First-principles data

Q: What does r²SCAN give for Na5LiO2Se (P4/mmm)?
A: The calculated least direct gap is 1.81 eV.

Q: What does HSE give for MgCrP$_4$O$_{12}$ (#15)?
A: The calculated least direct gap is 3.71 eV.

Task: estimate the r²SCAN result for Ca$_2$AlTaO$_6$ (#12).
Answer: calculated least direct gap 4.56 eV and calculated band gap with spin-orbit coupling 4.40 eV

Task: estimate the HSE result for Fe$_2$OF$_3$ (#63).
Answer: calculated least direct gap 2.85 eV

Q: What does HSE give for GaNbO$_4$ (#109)?
A: The calculated least direct gap is 3.45 eV and the calculated band gap with spin-orbit coupling is 3.44 eV.

Task: estimate the HSE result for SiH$_2$SeS (#1).
Answer: calculated least direct gap 2.11 eV and calculated band gap with spin-orbit coupling 1.62 eV

Q: What does HSE give for ordered TlSr$_{0.5}$Ca$_{0.5}$Cl$_3$ (#146)?
A: The calculated least direct gap is 5.48 eV, the calculated band gap with spin-orbit coupling is 5.08 eV and the calculated least direct gap with spin-orbit coupling is 5.16 eV.

Task: estimate the HSE result for Lu$_{15}$YO$_{24}$ (#5).
Answer: calculated least direct gap 5.35 eV, calculated band gap with spin-orbit coupling 5.32 eV and calculated least direct gap with spin-orbit coupling 5.32 eV

Task: estimate the HSE result for La$_2$CuP$_2$O (#12).
Answer: calculated least direct gap 0.47 eV, calculated band gap with spin-orbit coupling 0.31 eV and calculated least direct gap with spin-orbit coupling 0.47 eV

Q: What does HSE give for Li$_2$ZrTeO$_6$ (#146)?
A: The calculated least direct gap is 5.22 eV, the calculated band gap with spin-orbit coupling is 4.87 eV and the calculated least direct gap with spin-orbit coupling is 5.22 eV.
Experimentally, it has a band gap of 4.06 eV.

Q: What does HSE give for C10H9ClN2O4 (Pc)?
A: The calculated least direct gap is 3.73 eV and the calculated band gap with spin-orbit coupling is 3.72 eV.

Q: What does HSE give for C$_6$H$_7$Br$_2$N (#14)?
A: The calculated least direct gap is 3.67 eV and the calculated band gap with spin-orbit coupling is 3.59 eV.